Simulation summary

Calculations on Zn_ad on Rh(111) with rev-vdW-DF2 yield a shortest bond from adsorbate Zn to surface Rh of 2.53 Å.
With DFT-r2SCAN, we obtain for an In atom (bonded to 5 O; 2.51 Å from the defect) at interstitial H (charge +1; as a hydroxyl; nearest metals Zn at 2.4 Å, In at 2.5 Å, Zn at 2.6 Å, In at 2.7 Å and Zn at 2.7 Å) in a-InZnO (In:Zn = 1:1) (remark: not checked against measurements; a learned potential made the glass; includes a lasting rearrangement of the glass; without the cell's charged background, about 0.2 eV higher per unit of positive charge; with the core hole its sign may differ) an initial-state In 1s binding-energy shift (relative to its element's mean in the defect-free film) of 0.50 eV and an initial-state In 1s binding-energy shift (relative to the same atom without the defect) of 0.19 eV.
With DFT-r2SCAN, we obtain for an In atom (bonded to 4 O and 1 H; to 4 O without the defect; 1.88 Å from the defect) at an O vacancy holding two H (charge 0; as two H on metals; the missing O was bonded to 2 In and 1 Ga; nearest metals Ga at 1.8 Å, In at 2.1 Å, Zn at 3.0 Å, In at 3.2 Å and Zn at 3.4 Å) in amorphous multicomponent oxide with In, Ga and Zn cations in a mole ratio of 5:1:6 (remark: such values missed their lab check, which had only other elements; a learned potential made the glass; includes a lasting rearrangement of the glass) a quadrupole coupling C_Q of ¹¹⁵In of -226 MHz and a field-gradient asymmetry η of 0.54.
With B2GP-PLYP-D3(BJ)//ωB97X-D3(BJ), we obtain for the gas-phase ion-pair formation e⁻ + SnMe2(SiH3) → SnMe2⁺ + SiH3⁻ + e⁻ (remark: not checked against measurements) a thermochemical threshold energy at 0 K of 8.04 eV.
Calculations on the gas-phase reaction YCl3(AsH3) → YCl3 + AsH3 with CCSD(T)//PBE0-D3(BJ) (remark: not checked against measurements) yield a bond dissociation enthalpy at 298 K of 72.5 kJ/mol.
Calculations on a Ga atom (bonded to 5 O at 1.85 to 2.02 Å) in a-InGaO (In:Ga = 1:2) (defect-free, quenched sample 1) with HSE06 on r2SCAN geometries (remark: such values missed their lab check; a learned potential made the glass; the sign means little, as η is near 1) yield a quadrupole coupling C_Q of ⁷¹Ga of 10.8 MHz.
Calculations on a Zn atom (bonded to 3 O; to 4 O without the defect; 1.62 Å from the defect) at an O vacancy (charge 0; the missing O was bonded to 1 In, 1 Ga and 1 Zn; nearest metals Zn at 1.6 Å, Ga at 1.9 Å, In at 1.9 Å, Ga at 2.6 Å and Ga at 3.0 Å) in InGaZnO4 in the amorphous phase with HSE06 on r2SCAN geometries (remark: such values missed their lab check; a learned potential made the glass) yield a quadrupole coupling C_Q of ⁶⁷Zn of 15.1 MHz.
With TASK, we obtain for Ti on Hf's site near the interface of amorphous HfO2 on amorphous SiO2 (0.4 Å into the amorphous HfO2 from interface 2, at a site bonded to 7 O) (remark: one site in one model; not converged with the cell's size; the same calculation in HSE06 missed its lab check) a transition level above valence band of amorphous HfO2 (0/-1) of 3.09 eV.
With r2SCAN+rVV10, we obtain for the etch step (*N)SiF3 + *Si-F → *N-*Si + SiF4(g), where the two that stay were already bonded before the step (SiF4 leaving, with a neighbour's F; once the site has reacted with 2 HF) on β-phase Si3N4(0001) with surface densities of 6.0 nm⁻² for fluorine and 6.0 nm⁻² for NH (1.50 nm² cell) (remark: the saddle covers only part of the step) a Bader charge of the reacting N atom at the transition state of -2.24 e and a Bader charge of the reacting F atom at the transition state of -0.87 e.
With r2SCAN+rVV10, we obtain for wurtzite AlN co-doped with Ca (25% of cation sites) and Si (25% of cation sites) (stress-free, one quasi-random Al24Ca12Si12N48 cell) a mean Born effective charge of N (perpendicular to c) of -2.64 e and a mean Born effective charge of N (along c) of -2.70 e.
Calculations on a Zn atom (neighbours O at 1.95, 1.98, 2.03 and 2.13 Å; nearest metal Zn at 2.87 Å; 3.05 Å from the defect) at an O vacancy (charge +1; the missing O was bonded to 4 Zn; nearest metals Zn at 1.8 Å, Zn at 2.3 Å, Zn at 2.5 Å, Zn at 2.7 Å and Zn at 3.1 Å) in a-GaZnO (Ga:Zn = 1:5) with DFT-r2SCAN (remark: not checked against measurements; a learned potential made the glass; it may ionize in a larger cell; the isotropic part lacks core polarization; this form is never the stable one in HSE06) yield an isotropic ⁶⁷Zn hyperfine coupling of 28.0 MHz, a principal ⁶⁷Zn hyperfine value (smallest in size) of 25.9 MHz, a principal ⁶⁷Zn hyperfine value (middle in size) of 27.0 MHz and a principal ⁶⁷Zn hyperfine value (largest in size) of 31.1 MHz.
With PBEsol on rescaled r2SCAN geometries, we obtain for a substrate-free layer, 0.71 nm thick, parallel to the (100) plane of CoSi2 (space group #225) (5 atomic layers, both faces Si-terminated, with 7.1 F atoms/nm² adsorbed in an ordered layer on the top face, 300 K, current along [011]) (remark: not checked against measurements) a ballistic conductance per width of 6.70 G₀/nm, a ballistic conductance per cross-sectional area of 0.733 ×10¹⁵ S/m², a ratio to the bulk's ballistic conductance per area of 0.911, a ratio to the bulk's conductivity (at the same constant relaxation time) of 0.701 and a ratio to the clean film's ballistic conductance (along the same crystal direction) of 0.988.
Calculations on a Mo atom (bonded to 2 O and 2 Cl, and to As of the surface) of intact adsorbed MoO2Cl2 on pristine GaAs(110) (coverage 0.74 per nm²) with PBEsol ΔSCF on r2SCAN+rVV10 geometries (remark: its lab check passed, but had no case like this; its calibration, in a metal, may not carry over; less sure, as electrons probably drifted into a level that the hole pulls down; functionals disagree widely; less sure for a transition metal in a compound) yield a core-level Mo 3d5/2 binding energy (from the vacuum level of the adsorbate-free surface, calibrated to one measured line) of 235.67 eV.
Calculations on the reaction MoH2(EtCp)* → MoH(EtCp)* + H* on Mo(110) with harmonic transition-state theory on rev-vdW-DF2 (remark: this method missed its lab check on barriers) yield a log10 of the forward rate constant in s⁻¹ (200 °C) of 10.5, a log10 of the forward rate constant in s⁻¹ (300 °C) of 11.0, a log10 of the forward rate constant in s⁻¹ (400 °C) of 11.3 and a log10 of the backward rate constant in s⁻¹ (300 °C, per site at unit coverages) of 9.5.
With rev-vdW-DF2, we obtain for the conversion of surface-bound AlH(N(CH3)2) to surface-bound Al(N(CH3)2) plus one H adatom on the aluminum/scandium-terminated (111) face of Al3Sc (remark: this method puts whole depositions too far uphill) a reaction energy (each species adsorbed separately) of 0.10 eV.
Calculations on a Mo atom (bonded to 6 C) of intact adsorbed Mo(CO)6 on hydroxylated monoclinic HfO2(-111) surface (2.3 terminal OH/nm², 2.3 bridging OH/nm²) (coverage 0.76 per nm²) with r2SCAN ΔSCF on r2SCAN+rVV10 geometries (remark: its lab check passed, but had no case like this; its calibration, in a metal, may not carry over; a bond of the surface opens; less sure for a transition metal in a compound) yield a core-level Mo 3d5/2 binding energy (from the vacuum level of the adsorbate-free surface, calibrated to one measured line) of 233.25 eV.
With scalar-relativistic CCSD(T), we obtain for a two-atom system of uncharged Pd and Pb in free space (lowest electronic state found, spin-unrestricted) (remark: unlike r2SCAN's) a net number of unpaired spins (1.6 Å apart) of 0.00.
Calculations on W(CH3)Br on W(110) with rev-vdW-DF2 (remark: this method missed its lab check) yield a formation energy (against W(s), HBr(g), CH4(g) and H2(g)) of -1.15 eV.
Calculations on an adlayer of NH2 on Si-terminated TaSi2(10-12) (1.53 nm² cell) with rev-vdW-DF2 (remark: not checked against measurements; the surface itself rearranges) yield a mean formation energy per adsorbate (5.9 per nm², against NH3(g) and H2(g)) of -0.88 eV, a mean formation energy per adsorbate (7.9 per nm², against NH3(g) and H2(g)) of -0.83 eV, a mean formation energy per adsorbate (9.8 per nm², against NH3(g) and H2(g)) of -0.66 eV, a mean formation energy per adsorbate (11.8 per nm², against NH3(g) and H2(g)) of -0.55 eV and a mean formation energy per adsorbate (15.7 per nm², against NH3(g) and H2(g)) of -0.30 eV.
With rev-vdW-DF2, we obtain for an ordered monolayer of the silanetriol C12H12O3Si (O-H* + R-Si(OH)3 → O-Si(OH)2R* + H2O, R = biphenyl-4-yl) on SiO2(0001) (α-quartz, 9.7 geminal SiOH/nm²) (4.87 molecules per nm², 2 per cell) (remark: the silanes aren't cross-linked; includes a rearrangement of the surface) a mean number of bonds to the surface of 1 per molecule and a mean bond length from the molecule's Si to the surface's O of 1.65 Å.
Calculations on the gas-phase ion-pair formation e⁻ + Ru(acac) → Ru⁺ + acac⁻ + e⁻ (acac: acetylacetonato) with r2SCAN-D4//ωB97X-D3(BJ) (remark: not checked against measurements; a ground state's spin is unsure; an atom's spin-orbit lowering may be too small) yield a thermochemical threshold energy at 0 K of 8.21 eV.
Calculations on a two-atom system of uncharged Fe and Cu in free space (lowest electronic state found, relative to the separate atoms) with scalar-relativistic MP2 (remark: not checked against measurements) yield an interaction energy (1.3 Å apart) of 18.29 eV, an interaction energy (1.4 Å apart) of 11.73 eV, an interaction energy (1.5 Å apart) of 7.197 eV, an interaction energy (1.6 Å apart) of 3.980 eV, an interaction energy (1.8 Å apart) of 0.402 eV and an interaction energy (2 Å apart) of -1.039 eV.
With DFT-HSE06, we obtain for P on Al's site in wurtzite AlN (space group P63mc) (charge -3, spin 1/2, about C1 symmetry, nucleus: N with 3 Al at 1.79 to 1.80 Å, 2.65 Å from the atom with the most spin) (remark: this charge is never the stable one) a principal ¹⁴N hyperfine value (smallest in size) of 26.9 MHz, a principal ¹⁴N hyperfine value (middle in size) of 27.0 MHz, a principal ¹⁴N hyperfine value (largest in size) of 47.3 MHz and a core-polarization part of the isotropic ¹⁴N hyperfine coupling of -6.33 MHz.
Calculations on the gas-phase reaction SiMe2(OMe)2 + HF → SiMe2F(OMe) + MeOH with PBE0-D3(BJ) (remark: not checked against measurements; the barrier from the reactants' complex may be much higher) yield an activation enthalpy at 298 K (one step, from separated reactants) of 51.6 kJ/mol and an activation entropy at 298 K and 1 bar (one step, from separated reactants) of -154 J/(mol K).
With LC-ωPBE-D3(BJ)/SMD//B3LYP-D4, we obtain for the aqueous cleavage of the Si-Si bond of SiH(OSiH3)(SiH3)-SiH3 (a cluster model of silicon's native oxide) by F⁻ (3 further explicit waters, etchant at 1 mol/L, associative path) (remark: this method missed its lab check; the change with temperature is unreliable; B3LYP-D4 and ωB97M-V disagree, so the saddle may be misplaced) a log10 of the Eyring rate per bond in s⁻¹ (80 °C, 1 mol/L of etchant) of -1.7.
Calculations on the band of the symmetric N-H stretch of weakly hydrogen-bonded NH2 bonded to Ga (6 modes per cell) on GaN(0001), with NH2 on three in four of the top Ga atoms and NH3 on the rest (1.0 nm² cell) with DFT-PBEsol (remark: not checked against measurements; the slab has an unscreened polarization field; rough, from few k-points) yield an infrared intensity (per cell, summed over both in-plane directions) of 190 km/mol.
Calculations on C2 adsorbed on Hf/N-terminated HfN(100) with rev-vdW-DF2 (remark: this method missed its lab check; the program warned about an electronic state) yield a formation energy (against CH4(g) and H2(g)) of 3.91 eV.
Calculations on a Zn atom (bonded to 4 O at 1.89 to 2.09 Å) in amorphous multicomponent oxide with In, Ga and Zn cations in a mole ratio of 1:3:2 (defect-free, quenched sample 4) with DFT-r2SCAN (remark: such values missed their lab check; a learned potential made the glass) yield a quadrupole coupling C_Q of ⁶⁷Zn of 22.6 MHz and a field-gradient asymmetry η of 0.53.
With DFT-r2SCAN, we obtain for substitutional hydrogen on an oxygen site (H_O) in amorphous Ga2O3 (charge -1, with H bonded to Ga at 1.58 Å, Ga at 1.90 Å, and 2.23 Å from the nearest O) (remark: a learned potential made the glass; this method's wavenumbers just missed their lab check) a highest harmonic wavenumber of H of 1929 cm-1 and a Bader charge of H of -0.46 e.
Calculations on the reaction Si-N + H2S → Si-SH + H-N of one molecule with one Si-N bond in hydrogenated amorphous silicon carbonitride (a-SiCN:H, 39 at.% H, Si36N22C28H54 cell) (at one 1.77 Å bond picked for a low transition state, with the attacked Si bonded to 2 N and 2 C, and the leaving N to 1 H and 2 Si at angles of 116° and 118° to the bond) with PBE0-D3(BJ) on r2SCAN+rVV10 geometries (remark: barely checked against measurements; the glass is a bond-switching model; probably about 0.2 eV too low, to judge by coupled cluster on molecules; the highest of 2 saddles; the attacked bond doesn't fully break; a higher saddle may lie on the way) yield a transition-state energy (relative to the free gas and the empty glass) of 0.06 eV and an activation barrier (from the molecule's lowest state beside the bond) of 0.54 eV.
Calculations on La-doped wurtzite AlN with La on 33.3% of cation sites ((0001) film at -3% biaxial strain, one quasi-random Al32La16N48 cell) with DFT-PBEsol (remark: not checked against measurements) yield a longitudinal sound speed along c at open circuit of 6.90 km/s.
Calculations on gaseous Mo(C4H6) (name: (butadiene)molybdenum) with ωB97M-V//ωB97X-D3(BJ) (remark: a ground state's spin is unsure) yield a ground-state spin multiplicity of 3.